## amorphous InGaZnO4 of low density (4.75 g/cm³), O atom (bonded to 1 In and 3 Zn; 2.75 Å from the defect) at an O vacancy holding two H (charge 0; as two H on metals; the missing O was bonded to 1 Ga and 2 Zn; nearest metals Ga at 1.8 Å, Zn at 2.0 Å, Zn at 2.8 Å, In at 2.9 Å and Ga at 3.7 Å)
HSE06 on r2SCAN geometries results
remark: such values missed their lab check; a learned potential made the glass
¹⁷O QCC (C_Q): -2.19 MHz